Calculated properties

| Compound | Symmetry | System | Theory | Remark | Result |
|---|---|---|---|---|---|
| otherwise H-covered Si(001)-2×1 with rebonded SB steps | - | reaction Si2H6(g) → SiH3* + SiH3* (dissociative adsorption) at the two atoms of the upper terrace's last dimer (bare Si and bare Si), 4.73 nm² cell | transition-state theory on HSE06-D3(BJ)//r²SCAN+rVV10 | r2SCAN+rVV10 missed its lab check on barriers | lg(r/s⁻¹) per free surface site, gas → TS, 1 Torr, 400 °C 1.1; lg(r/s⁻¹) per free surface site, gas → TS, 1 Torr, 600 °C 1.2; lg(r/s⁻¹) per free surface site, gas → TS, 1 Torr, 800 °C 1.4; lg(r/s⁻¹) per free surface site, gas → TS, 1 Torr, 1000 °C 1.5; log k (base 10, s⁻¹) referenced to the adsorbed state, T = 400 °C 8.6; log k (base 10, s⁻¹) referenced to the adsorbed state, T = 600 °C 9.5 |
| antipolar o-ZrO2 (Pbca) containing 6.25% La and 3.12% Ti on a cation basis plus compensating V_O on 1.56% of the O sublattice | - | 0 GPa, Zr29La2TiO63 quasirandom supercell, single configuration | DFT (LDA) | not checked against measurements | relative energy with respect to the ferroelectric Pca2_1 phase -8.9 meV per formula unit |
| Pca21-phase HfO2 doped with 6.25% Al and 3.12% Si (cation-site basis) and containing 1.56% compensating O vacancies (O-site basis) | - | cell relaxed to zero stress, single Hf29Al2SiO63 SQS, all units switched together through Pbcm, oxygen penetrating the cation planes | r²SCAN+rVV10 | - | mean anion travel with respect to the cation sublattice 0.827 angstrom; mean effective charge of an anion over its switching displacement -2.03 e |
| otherwise clean Si(001)-(2×1) with one subsurface P atom directly below the reaction site | - | reaction GeH3* → GeH2* + H* (decomposition of an adsorbed fragment; the group's H moves to a surface Si atom that is three or more bonds from its site, and its Ge atom bonds to a surface Si atom that is two bonds from its site) at the two atoms of one dimer (Si-GeH3 and Si-H), 2.36 nm² supercell | RPBE//r²SCAN+rVV10 | not checked against measurements; a bare dimer is flat rather than buckled in some state | reaction energy -0.79 eV; ΔE_r to the product at the lowest-energy site found -1.11 eV |
| N-terminated ε-TaN(10-11) with one Ta atom 0.6 Å below the surface replaced by C | - | optimized geometry has C off its nominal site | rev-vdW-DF2 | this method missed its lab check on pure metals; reference state: metastable, as a structure with a displaced host atom lies over 1 eV lower | segregation energy E_seg with respect to the same type of site at a depth of 3.7 Å (negative if this site is favoured) -4.72 eV |
| cubic Al (aluminum) | Fm-3m, #225 | 60° dislocations with b = 1/2⟨110⟩, b ∥ ⟨110⟩ with b = 1/2⟨110⟩, ξ ∥ ⟨110⟩, (111) glide plane, periodic array of dipoles with cores spaced 24 Å | DFT (PBEsol) | not checked against measurements | lower bound of the signed atomic volume change (Voronoi, vs. bulk) at the core -2.6 %; maximum Voronoi volumetric strain of an atom in the core, relative to bulk 8.2 %; distance over which the edge component of the slip rises from 25% to 75% of its total 8.9 angstrom |
| the gas-phase dissociation Hmmp → mmp + H | - | parent molecule: 1-methoxy-2-methyl-2-propanol, mmp: 1-methoxy-2-methyl-2-propoxyl radical | CCSD(T)//ωB97X-D3(BJ) | not checked against measurements | ΔE_diss(0 K) 4.57 eV |
| YAG (Y3Al5O12) | Ia-3d | Si on Y's site, in the growth that favours it most, with chemical potentials relative to the elements of 0 eV for Si and -3.17 eV for Y | r²SCAN with HSE06 band edges | not checked against measurements | defect formation energy at the valence band maximum (q = +1) -0.29 eV; defect formation energy at the valence band maximum (q = 0) 4.26 eV; defect formation energy at the valence band maximum (q = -1) 9.00 eV; formation energy ΔE_f with the Fermi level at the center of the bandgap 2.83 eV |
| dissociation of adsorbed SiHI into adsorbed SiH and I on Si/Ti-terminated C54 TiSi2(131) (a < b < c setting) | - | - | harmonic transition-state theory on r²SCAN+rVV10//rev-vdW-DF2 | the same calculation in rev-vdW-DF2 missed its lab check on barriers | 200 °C forward rate constant, log10(k/s⁻¹) 11.7; 300 °C forward rate constant, log10(k/s⁻¹) 11.8; 400 °C forward rate constant, log10(k/s⁻¹) 11.9; log10(k_rev/s⁻¹) at 300 °C, per site at unit coverages 8.0 |
| amorphous In-Ga-Zn oxide (In:Ga:Zn = 10:1:1) | - | O atom (bonded to 4 In; 3.39 Å from the defect) at interstitial H (charge -1; as a hydroxyl; nearest metals In at 2.6 Å, Ga at 2.7 Å, In at 2.7 Å, In at 2.7 Å and In at 2.8 Å) | LAK on r²SCAN geometries | such values missed their lab check; a learned potential made the glass; it may ionize in a larger cell; metals trap two of the electrons, and in HSE06 such forms are almost never as stable as charge +1 | C_Q(¹⁷O) 1.34 MHz |
| bare W(110) | - | reaction Ru(EtCp)2 → C14H17Ru* + H* (by C-H scission; Ru(EtCp)2 = bis(ethylcyclopentadienyl)ruthenium), 1.13 nm² cell | optB88-vdW//r²SCAN+rVV10 | r2SCAN+rVV10 missed its lab check on barriers; crowded by its periodic images | transition-state energy relative to the separated reactants -3.12 eV |
| pair of neutral K and Co atoms in vacuum | - | energetically lowest electronic state obtained | scalar-relativistic r²SCAN | - | energy gap between the two lowest electronic configurations found at 0.2 Å 0.14 eV; energy gap between the two lowest electronic configurations found at 0.25 Å 0.70 eV; energy gap between the two lowest electronic configurations found at 0.45 Å 0.92 eV; energy gap between the two lowest electronic configurations found at 0.5 Å 0.37 eV; energy gap between the two lowest electronic configurations found at 1.4 Å 0.66 eV; energy gap between the two lowest electronic configurations found at 1.5 Å 0.05 eV |
| Ga-doped stepped Mo(321) (one dopant atom on the Mo site 2.3 Å below the surface) | - | - | rev-vdW-DF2 | - | height of Ga relative to the top atomic plane of the clean surface -2.36 angstrom; off-centre displacement of the gallium atom 0.04 angstrom; Ga–Mo NN distance 2.70 angstrom; net Bader charge of Ga -0.06 e; maximal displacement magnitude among host atoms 0.19 angstrom |
| Sb on Se's site in free-standing monolayer InSe | - | - | dielectric-dependent range-separated hybrid r²SCAN | such values missed their lab check | (0/+1) level relative to the valence band maximum 0.44 eV; (0/+1) level's depth below the conduction band minimum 2.73 eV; Fermi-level position of the +1/0 charge-state transition, with the vacuum level as zero -6.50 eV; (−1/0) level relative to the valence band maximum 1.53 eV; (−1/0) level's depth below the conduction band minimum 1.64 eV; Fermi-level position of the 0/-1 charge-state transition, with the vacuum level as zero -5.41 eV |
| bare amorphous InGaZnO4 | - | surface Ga atom (bonded to 4 O, and to I of the adsorbate; 1.8 Å below the adsorbate-free surface's top heavy atom) beside intact adsorbed SiH2I2, coverage 0.86 per nm² | r²SCAN ΔSCF on r²SCAN+rVV10 geometries | its lab check passed, but had no case like this; one small patch, and a learned potential made the glass; at best metastable, as a reacted form is lower | XPS chemical shift of Ga 2p3/2 from the substrate component -0.16 eV; Ga 2p3/2 XPS shift due to initial-state effects, measured from the substrate's own peak -0.20 eV; final-state contribution to the Ga 2p3/2 core-level shift relative to the substrate peak 0.04 eV |
| zinc-blende InAs | F-43m | Ge on In's site, charge +1, no free-carrier scattering, 1e20 defects/cm³ | PBEsol (partly with r²SCAN force constants) + T-matrix and Boltzmann transport | the same calculation in r2SCAN missed its lab check on dopants that give free carriers; the host's gap nearly or wholly closes in this functional | LTC at room temperature with the defect modelled solely by its mass difference ΔM 19.1 W/mK |
| the reaction CH3NH* → CH3* + NH* on Hf/N-terminated HfN(100) | - | - | harmonic transition-state theory on rev-vdW-DF2 | this method missed its lab check on barriers; the program warned about an electronic state | 200 °C forward rate constant, log10(k/s⁻¹) -7.7; 300 °C forward rate constant, log10(k/s⁻¹) -3.9; 400 °C forward rate constant, log10(k/s⁻¹) -1.2; log10(k_rev/s⁻¹) at 300 °C, per site at unit coverages -6.8 |
| gaseous Ga(NMe2)3 | - | - | rev-vdW-DF2//r²SCAN+rVV10 | only r2SCAN+rVV10 has a lab check's verdict | dimerization energy per dimer, negative if bound -1.49 eV |
| the reaction Al(N(CH3)2)2(acac)* → Al(N(CH3)2)2* + acac* on Al/Rh-terminated RhAl(110) | - | acac: acetylacetonate | RPBE//rev-vdW-DF2 | the saddle has no imaginary mode on a rigid slab; the barrier may be too low, as DFT didn't follow the whole path; a much lower path may exist; the reactant is unbound in this method, so this means little | reaction barrier measured from the adsorbed reactant 1.29 eV |
| elementary step *IrO → *Ir + *O on Ir(111) | - | - | rev-vdW-DF2 | this method puts whole depositions too far uphill | ΔE_rxn (species adsorbed separately) 1.00 eV |
| dissociation of gas-phase CF2BrI⁺ into CF2Br⁺ and I | - | - | ωB97M-V//ωB97X-D3(BJ) | not checked against measurements | E_diss at 0 K 0.37 eV |
| wurtzite Ga0.75Sc0.25N with Al on 33.3% of the cation sites | - | stress-free, one quasi-random Ga20Al16Sc12N48 cell, lowest unconstrained path found for polarization reversal in 48 formula units | r²SCAN+rVV10 | not checked against measurements | polarisation switching barrier 85.8 meV per formula unit |
| orthorhombic Rh2Ta | Pnma, #62 | crystal structure from r2SCAN, cell edges b, a, c in order of increasing length | DFT (r2SCAN) | - | average Fermi velocity 3.51 ×10⁵ m/s |
| oxygen atom transfer between PtCl2(CO) and N2O to give PtOCl2(CO) and N2 in the gas phase | - | - | r²SCAN-D4//ωB97X-D3(BJ) | the same calculation in ωB97M-V missed its lab check on activation energies; strong spin-orbit coupling is left out | enthalpy of the transition state at 298 K relative to the separated reactants for step 1 of 2 on the triplet pathway 158.4 kJ mol⁻¹ |